CaIr2Al5 (space group Immm, no. 71); r2SCAN; interband part of Im ε(ω) at a photon energy of 3 eV: 11; interband part of Im ε(ω) at a photon energy of 5 eV: 7.9
Cu3Au2Si (space group Cm); r2SCAN; interband part of Im ε(ω) at a photon energy of 3 eV: 9.5; interband part of Im ε(ω) at a photon energy of 5 eV: 6.4
Ta2Fe3Ir (space group P63/mmc, no. 194); r2SCAN; interband part of Im ε(ω) at a photon energy of 0.5 eV: 125; interband part of Im ε(ω) at a photon energy of 0.75 eV: 89; interband part of Im ε(ω) at a photon energy of 1 eV: 53; interband part of Im ε(ω) at a photon energy of 1.25 eV: 43; interband part of Im ε(ω) at a photon energy of 1.5 eV: 34; interband part of Im ε(ω) at a photon energy of 2 eV: 29
CeReB4 (space group Pbam, no. 55); r2SCAN; interband part of Im ε(ω) at a photon energy of 0.5 eV: 41; interband part of Im ε(ω) at a photon energy of 0.75 eV: 37; interband part of Im ε(ω) at a photon energy of 1 eV: 30; interband part of Im ε(ω) at a photon energy of 1.25 eV: 20; interband part of Im ε(ω) at a photon energy of 1.5 eV: 22; interband part of Im ε(ω) at a photon energy of 2 eV: 16
La2Pt4Ga3P (space group P-4m2); r2SCAN; interband part of Im ε(ω) at a photon energy of 3 eV: 7.8; interband part of Im ε(ω) at a photon energy of 5 eV: 8.1
HfNi4Al3 (space group R-3m, no. 166); r2SCAN; interband part of Im ε(ω) at a photon energy of 0.5 eV: 47; interband part of Im ε(ω) at a photon energy of 0.75 eV: 34; interband part of Im ε(ω) at a photon energy of 1 eV: 25; interband part of Im ε(ω) at a photon energy of 1.25 eV: 18; interband part of Im ε(ω) at a photon energy of 1.5 eV: 17; interband part of Im ε(ω) at a photon energy of 2 eV: 14
Pd6Pt2Bi (space group C2/m, no. 12); r2SCAN; interband part of Im ε(ω) at a photon energy of 0.5 eV: 127; interband part of Im ε(ω) at a photon energy of 0.75 eV: 74; interband part of Im ε(ω) at a photon energy of 1 eV: 52; interband part of Im ε(ω) at a photon energy of 1.25 eV: 40; interband part of Im ε(ω) at a photon energy of 1.5 eV: 32; interband part of Im ε(ω) at a photon energy of 2 eV: 21
La2HfCo (space group Pnma); r2SCAN; interband part of Im ε(ω) at a photon energy of 0.5 eV: 102; interband part of Im ε(ω) at a photon energy of 0.75 eV: 65; interband part of Im ε(ω) at a photon energy of 1 eV: 51; interband part of Im ε(ω) at a photon energy of 1.25 eV: 40; interband part of Im ε(ω) at a photon energy of 1.5 eV: 34; interband part of Im ε(ω) at a photon energy of 2 eV: 24